DFT results

## rutile-type zirconium oxide (P4₂/mnm, No. 136)
DFT-r2SCAN results
calculated energy band gap: 4.1 eV
experimental value: ZrO2 (phase not stated): band gap = 5.8 eV (gate oxide)

## AlB2-type YB2 (P6/mmm), neutral O interstitial, 24-atom cell, Y-rich
r2SCAN+rVV10 results
remark: doubtful: it includes the strain energy of another functional's geometry
formation enthalpy: -2.5 eV